Formula; Symmetry; System; Functional; Standard deviation σ_BEEF of the binding energy of adsorbed CO [eV]
Ge2 Pt3(110) slab; Cmcm; -; the study of adsorption in BEEF-vdW (on RPBE's structures); 0.11
Ti1 V2(110) slab; I4/mmm; slab: large; the study of adsorption in BEEF-vdW (on RPBE's structures); 0.20
cubic AlV₂O₄(001) slab; -; -; the study of adsorption in BEEF-vdW (on RPBE's structures); 0.26
Ge1 Pt8(301) slab; I4/mmm; -; the study of adsorption in BEEF-vdW (on RPBE's structures); 0.15
Ge1 Pt5(023) slab; C2/m; -; the study of adsorption in BEEF-vdW (on RPBE's structures); 0.16
W4B3; C2/m; (001) surface; the study of adsorption in BEEF-vdW (on RPBE's structures); 0.12
Nb4 O5(201) slab; P4₂/nmc; -; the study of adsorption in BEEF-vdW (on RPBE's structures); 0.20